Calculated properties

Tl2InTaS5 [P21/m] by r2SCAN → V/N 24.4 Å^3/atom
AgAsSe3 [P21/c], nonmagnetic calculation by r2SCAN+rVV10 → formation energy per atom -0.04 eV per atom
MnAlSi2 [Pnma] by r2SCAN → formation energy per atom -0.09 eV per atom
Ca2CdO3 [I4/mmm] by an optimally tuned hybrid with spin-orbit coupling → calculated band gap 3.78 eV
Mg19SiO2N10 [P63/mmc] by r2SCAN → calculated direct gap Eg^dir 0.62 eV
Sr3Er2Ru12O36 [R-3m] by HSE06 (remark: 4f levels left out) → calculated band gap 2.21 eV
TiCrB4 [P6/mmm] by r2SCAN → maximum magnetic moment on an individual atom 2.06 μ_B, magnetisation μ0M 0.48 T, unsigned degree of spin polarisation at EF 61 %, energetic preference for ferromagnetism over the lowest-lying alternative ordering 24 meV per magnetic atom
HfAsTe [Immm], (011) surface plane by r2SCAN+rVV10 → surface energy σ 0.55 J/m2